SOGGA11 gives Nb11ReAl4 [Cc] (large pair separation) an average DOS within approximately ±0.4 eV of the Fermi level of 1.111 states/eV per atom.
LDA gives Mg3Sc9O2 [P-3m1] an average DOS within approximately ±0.4 eV of the Fermi level of 1.004 states/eV per atom.
PBEsol gives B replacing O (next to 1 Al and 2 W) in WAlO4 [Cmmm] (B doping level: 12.5%) an average DOS within approximately ±0.4 eV of the Fermi level of 0.283 states/eV per atom.
r²SCAN predicts that a neutral Al antisite on the Nb site in D022 NbAl3 [I4/mmm] (supercell of 36 atoms) has an average DOS within approximately ±0.4 eV of the Fermi level of 0.240 states/eV per atom.